Simulation summary

Q: What does MACE-MPA-0 (machine-learned potential) give for kotulskite (palladium monotelluride) (remark: without LO-TO splitting)?
A: The highest-frequency Γ mode without LO–TO splitting is 136 1/cm.

Task: estimate the r2SCAN meta-GGA result for Hf3InN4 in Pm-3m.
Answer: density 12.28 g/cm^3, mean NN distance 2.285 angstrom, cell parameter a 4.571 angstrom and mean distance d_avg of the 6 nearest atoms from the In site 2.285 angstrom

Task: estimate the DFT (PBE) result for AsNbPTa in Imm2 ((001) biaxial strain, ε = +2%).
Answer: electronic DOS in a window of about ±0.2 eV centered on the Fermi energy 0.176 states/eV per atom, strain-induced change in total energy 13.71 meV atom⁻¹ and avg. in-plane stress (+ = tension) 6.530 GPa

Q: What does HSE06 hybrid DFT give for CuKS4Y2 in Cmcm (+1% biaxial (001) strain at constant perpendicular cell length)?
A: The calculated Eg is 1.95 eV.